{"formula": "GeCl₄ on Si(100)-(2×1) with each dimer atom capped by a single Cl", "case": "molecularly adsorbed at 0.85 per nm²", "xc": "r2SCAN+rVV10", "min. nonbonded d(Cl···Cl), adsorbate-surface [Å]": 3.54, "largest Δr(Ge–Cl) upon adsorption [Å]": 0.004}